Simulation summary

crystal & symmetry & system & theory & result \\
\hline
ZnMnOTe & P3m1 & +1% (0001) biaxial strain & DFT (PBE) & lattice parameter a 3.950 Å; unit-cell edge length c 6.191 Å; mass density 5.238 g/cm³; ⟨dNN⟩ 2.198 Å; minimum distance from Te to its nearest neighbors 2.573 Å; longest Te bond length in the first coordination shell 2.807 Å \\
Ga2AlP3 & I-4m2 & (001) biaxial strain, ε∥ = +3%, ε⊥ = 0 & mBJ & direction-averaged hole mass mh (harmonic mean) 0.345 m_0 \\